First-principles data

Task: estimate the DFT-r2SCAN result for a (001)-oriented high-temperature barium metagermanate surface (O termination above Ba).
Answer: surface energy 0.4 J/m2